Simulation summary

r2SCAN gives Nd₄GeSe₃ (I4/mmm) a density of 6.78 g/cm³, an energy above competing phases of -5 meV/atom and a states at Fermi level of 0.35 per eV per atom.
B3LYP gives Pb₇BeTi₈O₂₄ (lead beryllium titanium oxide) (Pm) a theoretical band gap of 3.92 eV.
r²SCAN+rVV10 predicts that CrTiTe₅ (chromium titanium telluride) (P2₁/m) has a net magnetic moment of 0.00 μB/atom.
r²SCAN+rVV10 predicts that the (320) surface of K2Hg3Ge2Se8 (Aea2) (remark: perhaps lowered by a distortion) has a surface energy of 0.38 J/m2.
r²SCAN+rVV10 predicts that a neutral missing In atom (VIn) in defect chalcopyrite ZnIn₂Se₄ (indium chemical potential at its upper limit) has a formation energy of 3.65 eV.
r2SCAN gives the (101) surface of KNaMg3O4 (P-1) a surface energy of 0.74 J/m2.
r²SCAN+rVV10 gives Ga₂Se₂S (Imm2) a volume of 23.7 Å³/atom.
r2SCAN predicts that the (100) facet of Mn-Sn compound Mn₃Sn (Pm-3m) has a surface energy of 1.30 J/m2.
PBEsol predicts that Ac₃P₂S (Immm) has a shear modulus of 42 GPa and a Young's modulus of 107 GPa.
the study of adsorption in HSE06+D4 (starting from r²SCAN's structures) gives the (110) facet of GaAs (gallium arsenide) an adsorption energy of CO by HSE06+D4 of -0.43 eV.
r2SCAN gives the (010) facet of Hf₅ZrN₅ (hafnium zirconium nitride) (C2/m) (remark: on (010), next to Hf) an energy of H2O's fragments side by side in r2SCAN of -2.93 eV.
r²SCAN+rVV10 predicts that the (010) AlTeI surface (Pnma) has an ionization energy of 6.15 eV.
r2SCAN gives LiZrGe (lithium zirconium germanide) (P4/nmm) a theoretical band gap of 0.00 eV.
r²SCAN+rVV10 gives Cs₂UO₄ (cesium uranium oxide) (I4/mmm) a shear modulus of 26 GPa and a Young's modulus of 67 GPa.
r2SCAN gives the (110) SrAlSiN₃ surface (Cc) (remark: may be polar) a surface energy of 1.62 J/m2.
r2SCAN predicts that AgBiCl₄ (silver bismuth chloride) (P2/c) has a density of 4.60 g/cm³, an energy above competing phases of -5 meV/atom and a cohesive energy of 2.71 eV/atom.
G₀W₀@r²SCAN (with r²SCAN's spin-orbit coupling added) gives MgHg₂Te₃ (magnesium mercury telluride) (Cc) a theoretical least direct gap by G0W0 with spin-orbit coupling of 0.96 eV and a theoretical excess of the least direct gap over the band gap by G0W0 with spin-orbit coupling of 0.00 eV.
HSE06 gives LuAsO4 (I41/amd) a theoretical least direct gap of 5.98 eV and a theoretical band gap with spin-orbit coupling of 5.98 eV.
r2SCAN gives cubic Ca₂Si a bulk modulus of 39 GPa.
the study of a defect (r²SCAN, against HSE06's band edges) gives Bi on Hf's site in Sc4Hf3O12 (P-1) a defect's formation energy in mid-gap, under the growth that favours it of 0.43 eV.
r2SCAN gives Ca₃Ga₂N₄ (calcium gallium nitride) (I4₁/acd) a net magnetic moment of 0.00 μB/atom.
r2SCAN predicts that Tb₄ZnSi₃ (terbium zinc silicide) (Pmm2) has a formation energy of -0.78 eV/atom.
r2SCAN gives the (021) facet of Ba₅Ga₄Se₁₀ (barium gallium selenide) (C2) (remark: perhaps lowered by a distortion) a surface energy of 0.40 J/m2.
r2SCAN gives the (10-3) surface of Ni9O10 (P-1) an adsorption energy of H2O by r2SCAN of -0.63 eV.
r2SCAN predicts that ZnBeO₂ (zinc beryllium oxide) (I-42d) has a density of 4.91 g/cm³, an energy above competing phases of 43 meV/atom and a cohesive energy of 4.98 eV/atom.
r2SCAN predicts that Pr₂NdSi₂ (praseodymium neodymium silicide) (P4/mbm) (remark: 4f moments left out; the magnetic order is undecided) has a net magnetic moment of 0.15 μB/atom.
the study of doping limits (r²SCAN, against HSE06's band edges) predicts that AgZn2InS4 (I-4) has a p-type doping limit above the valence-band top of 0.65 eV, a n-type doping limit below the conduction-band bottom of 0.21 eV and a higher doping limit of 0.65 eV.
r2SCAN gives SrAgGe2 (Cmcm) a formation energy of -0.38 eV/atom.
RPBE gives the (121) facet of Zr₃Cu₄Si₄ (zirconium copper silicide) (Immm) an adsorption energy of H by RPBE of -0.323 eV.
r²SCAN+rVV10 predicts that SiSe (C2/m) has a density of 3.39 g/cm³, an energy above competing phases of 99 meV/atom, a cohesive energy of 4.04 eV/atom and a states at Fermi level of 0.03 per eV per atom.
r²SCAN+rVV10 predicts that AgCu₂AsTe₄ (I-42m) has a shear modulus of 18 GPa and a Young's modulus of 50 GPa.
r²SCAN+rVV10 predicts that the (111) CsCl-type OsAl surface has a work function of 4.97 eV.